Task: estimate the r2SCAN result for trigonal CaAu6Bi2 (P3m1).
Answer: volume 21 Å³ per atom

Q: What does r2SCAN+rVV10 give for the (110) surface of tetragonal YIn2Sn (P4/mmm)?
A: The work function is 3.8 eV.

Q: What does r2SCAN+rVV10 give for the (221) surface of triclinic C12H7O3F (P-1)?
A: The surface energy is 0.2 J/m².

Task: estimate the diffusion Monte Carlo on cohesion (with LDA's fixed nodes) result for trigonal MgBe2P2 (P-3m1).
Answer: cohesive energy by diffusion Monte Carlo 3.54 eV per atom

Q: What does r2SCAN give for the (001) surface of Ruddlesden-Popper Ba2ZrO4?
A: The surface energy is 0.6 J/m².

In the lab, GaN (P63mc) shows a cohesive energy of 901 kJ/mol (heats of formation).
Task: estimate the AFQMC on cohesion (with the RPA's size correction) result for GaN.
Answer: cohesive energy by AFQMC 4.606 eV per atom and share of the cohesive energy that comes from correlation 46 %

Task: estimate the r2SCAN result for orthorhombic CaMgAg (Pnma).
Answer: energy of formation -0.3 eV per atom

Task: estimate the r2SCAN result for C15 YNi2.
Answer: net moment 0.0 μB per atom

Task: estimate the r2SCAN result for the (011) surface of orthorhombic FeCoB (Ima2).
Answer: surface energy 2.9 J/m²

Task: estimate the r2SCAN+rVV10 result for CsTa(PO4)2 (P-3).
Answer: energy of formation -2.7 eV per atom

Q: What does r2SCAN give for the (110) surface of tetragonal RhAu8 (I4/mmm)?
A: The work function is 5.1 eV.

Q: What does r2SCAN give for the (010) surface of InNbO4 (P2/c)?
A: The surface energy is 0.9 J/m².